Calculated properties

formula & functional & remark & log10 of an upper bound on the high-pressure rate constant in s⁻¹ (200 °C) & log10 of an upper bound on the high-pressure rate constant in s⁻¹ (300 °C) & log10 of an upper bound on the high-pressure rate constant in s⁻¹ (400 °C) \\
\hline
gas-phase reaction ZnH(SiMe3) → ZnH + SiMe3 & a collision-limit estimate on r²SCAN-D4//PBE0-D3(BJ) & not checked against measurements & -10.9 & -6.0 & -2.5 \\